Computed values

## strontium acetylide (C2/m, monoclinic)
BEEF-vdW results
remark: doubtful
reciprocal of the direction-averaged inverse hole effective mass: 4.041 m₀

## lutetium digermanate (C2/m, monoclinic)
DFT (r2SCAN) results
remark: doubtful
reciprocal of the direction-averaged inverse hole effective mass: 2.743 m₀